First-principles data

[PBEsol] Sr2Au (Pnnm), +2.4% biaxial strain in the (010) plane, other dimensions held: frequency of the lowest Γ-point optical mode (negative values denote imaginary frequencies) = 26.59 cm^-1
[r2SCAN+D3(BJ)] MgSnO2 (I4mm): frequency of the lowest Γ-point optical mode (negative values denote imaginary frequencies) = 220.4 cm^-1